First-principles data

HSE06 hybrid DFT gives Hf7O10F8 (Pc, No. 7) a calculated band gap of 5.8 eV.
DD-r2SCANH gives ScAlO3 (P63/mmc) a calculated band gap of 7.3 eV.
HSE06 hybrid DFT gives BaPbO2 (C2/c, No. 15) a calculated band gap of 2.6 eV.
HSE06 hybrid DFT gives Zn2GaSbSe2 (P3m1, No. 156) a calculated band gap of 0.8 eV.
r2SCAN meta-GGA gives K4GeSi2Te6 (C2, No. 5) a calculated band gap of 2.0 eV.
r2SCAN meta-GGA predicts that LuAlCO (P3m1, No. 156) has a calculated band gap of 1.6 eV.
HSE06 hybrid DFT predicts that Sr2PbO3 (Immm, No. 71) has a calculated band gap of 3.0 eV.
HSE06 hybrid DFT gives SrHCl (strontium hydride chloride) (P4/nmm, No. 129) a calculated band gap of 5.1 eV.
G0W0 with spin-orbit coupling gives Ca2Sn2S3I2 (P-3m1) a calculated band gap of 1.5 eV.
B3LYP gives CuCl (Fm-3m) a calculated band gap of 2.4 eV. In the lab, CuCl (F-43m) shows a band gap of 3.4 eV.
r2SCAN+rVV10 gives Li2Ge2Te3 (R-3m, No. 166) a calculated band gap of 1.2 eV.
HSE06 hybrid DFT predicts that Na2AlRhO4 (C2/m, No. 12) has a calculated band gap of 3.7 eV.
r2SCAN meta-GGA predicts that CuAlO2 (R-3m) has a calculated band gap of 0.9 eV.
HSE06 hybrid DFT gives ZrNF (zirconium nitride fluoride) (R-3m, No. 166) a calculated band gap of 3.2 eV.
HSE06 hybrid DFT gives BiTeBr (bismuth tellurobromide) (P3m1, No. 156) a calculated band gap of 1.7 eV. When it is measured, the band gap is 0.62 eV.
DD-r2SCANH with spin-orbit coupling gives YAgO2 (R-3m, No. 166) a calculated band gap of 4.5 eV.
r2SCAN+rVV10 predicts that Cs2Zr3Se6 (Cm, No. 8) has a calculated band gap of 0.0 eV.
HSE06 hybrid DFT predicts that KBeP (P63/mmc) has a calculated band gap of 1.8 eV.
HSE06+D3 predicts that ZrCl2 (P63/mmc) has a calculated band gap of 1.4 eV.
HSE06 hybrid DFT gives CsTl(NO3)2 (R3m, No. 160) a calculated band gap of 4.9 eV.
HSE06 hybrid DFT predicts that RaSrHfSnO6 (Pmmm) has a calculated band gap of 5.1 eV.
HSE06 hybrid DFT gives HfAsNBr2 (P21/m, No. 11) a calculated band gap of 1.4 eV.
r2SCAN+rVV10 gives LaNiGe (P213, No. 198) a calculated band gap of 0.0 eV.
DD-r2SCANH predicts that NaC4N3 (sodium tricyanomethanide) (P6322, No. 182) has a calculated band gap of 6.5 eV.